r²SCAN predicts that Cu4Ga2Sc (space group R-3m) has an atomic volume of 14.4 Å³ per atom.
r²SCAN gives Pd3BiSb (space group C2/m) an atomic volume of 19.6 Å³ per atom.
r²SCAN gives Ir2RhSr2 (space group Immm) an atomic volume of 22.6 Å³ per atom.
r²SCAN gives GaRhY2 (space group P21/m) an atomic volume of 22.5 Å³ per atom.
r²SCAN gives Ba3Cl4F4Pb (space group P4mm) an atomic volume of 22.6 Å³ per atom.
r²SCAN predicts that La6AgAu5 (space group Immm) has an atomic volume of 27.0 Å³ per atom.
r²SCAN gives Sc5AgAl4 (space group P4/mmm) an atomic volume of 19.4 Å³ per atom.
r²SCAN+U+rVV10 predicts that RbCoIrCl6 (space group C2) has an atomic volume of 27.1 Å³ per atom.